Calculated properties

HSE06 on r2SCAN+rVV10 geometries run on wurtzite AlN alloyed with Nd at 16.7% of the cation sites, zero stress, one Al40Nd8N48 SQS supercell, best unconstrained minimum-energy path found for switching 48 f.u. (remark: the saddle is unconfirmed; 4f levels left out) finished: calculated band gap (at the transition state) = 3.74 eV
DFT-PBEsol run on B1-phase Al0.75Sc0.25N with In occupying 8.33% of cation sites, σ = 0, single SQS configuration, Al32Sc12In4N48 (remark: the same calculation in HSE06 missed its lab check) finished: calculated band gap (counting any defect levels) = 1.84 eV
HSE06 on r2SCAN+rVV10 geometries run on layered perovskite Sr4Ti3O10 (Ruddlesden-Popper type) with Zr occupying 1 of the Ti sites in every 2 formula units, C2/m, stress-free (remark: not checked against measurements) finished: calculated band gap = 3.46 eV
DFT-PBEsol run on perovskite polymorph of SrZrO3, (111)-oriented film under +2% biaxial strain, space group P21/c (remark: not checked against measurements) finished: calculated band gap = 3.62 eV
HSE06 on r2SCAN+rVV10 geometries run on polar orthorhombic Hf0.5Zr0.5O2 (space group 29) with cation-site Mg at 3.12% and compensating O vacancies on 1.56% of the O sublattice, (001) film, +2% biaxial strain, one Zr16Hf15MgO63 SQS (remark: not checked against measurements) finished: calculated band gap (counting any defect levels) = 5.21 eV
HSE06 on r2SCAN+rVV10 geometries run on rock salt GaN with Sc on 66.7% of the cation sites, stress-free, one quasi-random Sc32Ga16N48 cell (remark: this method missed its lab check) finished: calculated band gap (counting any defect levels) = 1.85 eV
DFT-PBEsol run on dual cation-doped m-ZrO2 (P21/c) with Al on 12.5% and Ge on 6.25% of cation sites and charge-compensating vacancies on 3.12% of O sites, σ = 0, single SQS configuration, Zr26Al4Ge2O62 (remark: not checked against measurements) finished: calculated band gap (counting any defect levels) = 3.28 eV
DD-PBE0 on r2SCAN+rVV10 geometries run on Be-doped rock-salt MgO (5 Be replacing Mg in 16 formula units), one SQS supercell relaxed to zero stress, P1 symmetry (remark: not checked against measurements) finished: calculated band gap = 8.02 eV
HSE06 on r2SCAN+rVV10 geometries run on polar Pca2₁ phase of HfO2 with 6.25 cat.% Ce, (001) film with ε_xx = ε_yy = -1% in the film plane, one Hf30Ce2O64 SQS supercell, homogeneous reversal, former spacer layers carrying the polarization afterwards and former polar layers acting as spacers finished: calculated band gap (at the transition state) = 4.27 eV
HSE06 on r2SCAN+rVV10 geometries run on layered hexagonal (held flat) GaN with Ca on 25% of the cation sites and Hf on 25% of the cation sites, stress-free, one quasi-random Ga24Ca12Hf12N48 cell (remark: this method missed its lab check) finished: calculated band gap (counting any defect levels) = 2.28 eV
r2SCAN+rVV10 run on HfO2 with the monoclinic P21/c structure, Ca acceptors on 3.12% of the cation sublattice, O-site vacancies (1.56%) providing charge compensation, in-plane lattice fixed to the polar phase's (001) plane at -2% biaxial strain, most stable orientation of this phase, one Hf31CaO63 special quasirandom structure (remark: not checked against measurements) finished: calculated band gap (counting any defect levels) = 4.26 eV
DFT (LDA) run on polar orthorhombic (Pca21) Hf0.5Zr0.5O2 with Ce on 6.25% of the cation sites, clamped to the polar phase's (111) plane at -1% biaxial strain, in its own lowest orientation, one quasi-random Hf15Zr15Ce2O64 cell (remark: not checked against measurements) finished: calculated band gap (counting any defect levels) = 2.19 eV
DFT (LDA) run on layered perovskite Sr3Ti2O7 (Ruddlesden-Popper type) with Ba occupying 1 of the Sr sites in every 2 formula units, stress-free, space group Cmmm (remark: not checked against measurements) finished: calculated band gap = 1.89 eV
HSE06 on r2SCAN+rVV10 geometries run on vacancy-compensated Y-doped ZrO2 in the antipolar Pbca structure, 6.25% Y on cation sites, 1.56% V_O on O sites, in-plane lattice fixed to the polar phase's (001) plane at -2% biaxial strain, most stable orientation of this phase, one Zr30Y2O63 special quasirandom structure (remark: not checked against measurements) finished: calculated band gap (counting any defect levels) = 4.95 eV
DFT (LDA) run on polar orthorhombic (Pca21) ZrO2 with Mg on 3.12% of the cation sites and W on 3.12% of the cation sites, stress-free, one quasi-random Zr30MgWO64 cell (remark: not checked against measurements) finished: calculated band gap (counting any defect levels) = 2.46 eV
HSE06 on r2SCAN+rVV10 geometries run on polar Pca2₁ phase of ZrO2 with 6.25 cat.% Ti, (001) film with ε_xx = ε_yy = +1% in the film plane, one Zr30Ti2O64 SQS supercell, all polar units switched together via the tetragonal phase (remark: the tetragonal structure is distorted) finished: calculated band gap (at the transition state) = 5.03 eV